[HISS] CaF2 (calcium fluoride) in Fm-3m, #225, fluorine-site vacancy (V_F), net spin 0 μB at charge +1 and 1 μB at charge 0 (remark: this method missed its lab check): (+1/0) donor level above the valence band = 8.58 eV, donor ionization energy (+1/0) = 2.02 eV
[ωB97X-D3(BJ)] product complex for the gas-phase ligand-exchange reaction TiF4 + GeH4 → TiHF3 + GeH3F, singlet: distance between the Ge and F atoms that become bonded in the reaction = 1.80 angstrom, Ge-F Mayer bond order (bond formed by the reaction) = 0.70
[one-shot HSE06 on r²SCAN+rVV10 orbitals and geometries] substrate-free Hf0.5Zr0.5O2 film 6 cation layers thick, cut parallel to the (001) plane of the monoclinic P21/c crystal, Hf and Zr in alternate planes, 2×1 cell, bare, doped with 1 N for O and 1 F for O per 53 Å² cell, dopants in the outermost cation layer at the face with the lower vacuum level before doping (remark: not checked against measurements; the k-mesh can miss a band edge): IE at the face with the higher vacuum level in the undoped film = 8.55 eV, ionization energy of the face with the lower pre-doping vacuum level = 7.95 eV, EA of the face with the higher vacuum level before doping = 3.24 eV, EA at the face with the lower vacuum level prior to doping = 2.63 eV, theoretical Eg (counting any surface states) = 5.31 eV
[GGA-PBEsol] anatase TiO2 with 1 P for Ti and 1 N for O in 16 formula units, lowest arrangement found, stress-free, space group P1, the ideal anatase cell's axes a ≤ b (remark: the same calculation in PBEsol on the r2SCAN+rVV10 structure missed its lab check): optical relative permittivity parallel to a = 6.70, high-frequency relative permittivity ε∞ in the b direction = 6.32, ε∞ (E ∥ c) = 6.06
[ωB97X-D3(BJ) (ωB97X-V for some structures)] the reactant complex of the gas-phase ligand exchange ReCl5 + SiH2I2 → ReCl4I + SiH2ClI, triplet: S − ΣS(free reactants) at 298 K, 1 bar = -155.2 J/(mol K)
[r²SCAN] WSi2 in I4/mmm, H trapped at a vacancy of W (remark: not checked against measurements): log10 of the vacancy concentration per host atom required to trap 50% of the H at 100 °C = -11.1, log10 of the vacancy concentration per host atom required to trap 50% of the H at 400 °C = -6.4, log10 of the vacancy concentration per host atom required to trap 50% of the H at 800 °C = -4.3
[r²SCAN-D4/SMD//B3LYP-D4] H3PO4-mediated Si–N bond cleavage in the Si(NHSiH3)(NH2)2-NH2 cluster model of SiN_x in water, 3 further explicit waters, etchant at 1 mol/L, associative path (remark: this method missed its lab check; ωB97M-V's Si-N barriers are far below those from measured etch rates): overall free-energy barrier ΔG‡ (25 °C, largest climb from the reactants or any earlier minimum, even an off-pathway one) = 38.3 kJ/mol
[r²SCAN] NbN (niobium mononitride) in Fm-3m, #225, in biaxial tension in (100), equal strains in the plane, free along its normal (remark: in r2SCAN the structure is unstable, or nearly so, even before it's strained): d(Nb–N) of the most stretched bond at biaxial strain ε = 0% = 2.206 angstrom, d(Nb–N) of the most stretched bond at biaxial strain ε = 0.8% = 2.223 angstrom, d(Nb–N) of the most stretched bond at biaxial strain ε = 2% = 2.250 angstrom, d(Nb–N) of the most stretched bond at biaxial strain ε = 4% = 2.294 angstrom, d(Nb–N) of the most stretched bond at biaxial strain ε = 6% = 2.338 angstrom, d(Nb–N) of the most stretched bond at biaxial strain ε = 8% = 2.382 angstrom
[HSE06] N on Si's site near the interface of pseudomorphic Si0.75Ge0.25 on Si(001), 0.3 Å into the Si0.75Ge0.25 from interface 1, at a site bonded to 1 Ge + 3 Si, Fermi level at the VBM of Si0.75Ge0.25, against N2 molecules and Si (remark: one site in one model; not checked against measurements): formation energy of the +1 charge state = 1.47 eV, formation energy of the 0 charge state = 1.51 eV, formation energy of the -1 charge state = 2.09 eV
[RPBE//rev-vdW-DF2] CH3CN/Si-terminated CoSi2(111) with an Co precoverage of 2.7 nm⁻², 1.12 nm² cell (remark: the same calculation in rev-vdW-DF2 missed its lab check on clean surfaces): surface binding energy of the adsorbate, Eb (negative if bound) = -0.46 eV, E_ads − E_ads(clean surface), positive if weaker = -0.06 eV
[ωB97X-D3(BJ)] the gas-phase protolysis CuI + (CH3)2NNH2 → Cu(CH3N(CH3)NH) + HI: reaction entropy ΔSr (298 K, 1 bar) = -9.4 J/(mol K), vibrational zero-point term in ΔrH = -17.4 kJ/mol
[r²SCAN+rVV10//rev-vdW-DF2] CH3CHNCH3 adsorbed on Al/Cu-terminated θ-CuAl2(101) (remark: the same calculation in rev-vdW-DF2 missed its lab check): surface binding energy of the adsorbate, Eb (negative if bound) = -1.51 eV, ΔE_form with CH4, NH3 and H2 gases as the energy reference = 2.39 eV
[r²SCAN] Zr at the fcc Cu Σ13 (510)[001] symmetric tilt boundary, one solute atom per 0.98 nm² (remark: this method missed its lab check): solute segregation energy to the lowest-energy site from a substitutional site in bulk Cu (negative if bound) = -1.86 eV
[PBEsol + harmonic transition-state theory on rescaled r²SCAN geometries and vibrations] excess oxygen atom in a-Ti47N33O20, mean over cells, no tunneling (remark: not checked against measurements; the glass itself settled at a site, which makes this unsure; a cell of the glass isn't fully settled; the settled glass's own saddles weren't calculated, which makes the barrier unsure; a most stable site has a host atom moved to another place, and a lower one may have been missed; one hop may have a higher saddle; an unconverged hop may be higher; mostly host atoms move at a saddle, so the prefactor is poor; exchange with the host's own atoms wasn't searched, and may be easier; for H in metallic glasses such barriers are mostly above the measured ones; a learned potential made the glass; may be off by several orders of magnitude): log10 of the diffusion coefficient in m²/s at 25 °C = -54.1, log10 of the diffusion coefficient in m²/s at 100 °C = -44.6, log10 of the diffusion coefficient in m²/s at 400 °C = -27.7
[transition-state theory on HSE06-D3(BJ)//r²SCAN+rVV10 with a ωB97M-V cluster correction] SiO2 (amorphous) with 2.1 × 10¹⁴ OSiMe3/cm² and 2.1 × 10¹⁴ OH/cm², etch step (*O)3Si(OH) + HF(g) + NH3(g) → (*O)2SiF(OH) + *OH + NH3(g) (HF breaking the Si-O back bond, with NH3 as the proton's relay), at the Si that starts bonded to O at 1.60, O at 1.61, O at 1.62 and O at 1.65 Å, whose 1.61 Å bond breaks, 1.45 nm² cell (remark: r2SCAN+rVV10 missed its lab check on barriers; a lower path may exist; a proton is already shared or passed in the adsorbed state; one patch of a glass that a learned potential made; one site of one small amorphous model; the products lie above the transition state): log10 k (k in s⁻¹, reaction from the adsorbed state, 25 °C) = -13.0, log10 k (k in s⁻¹, reaction from the adsorbed state, 250 °C) = -1.6, log10 k (k in s⁻¹, reaction from the adsorbed state, 600 °C) = 4.5
[rev-vdW-DF2] reaction Zr(MeCp)* → Zr* + (MeCp)* on Al-terminated D023-ZrAl3(110) (remark: this method puts whole depositions too far uphill): ΔE_rxn (species adsorbed separately) = 1.95 eV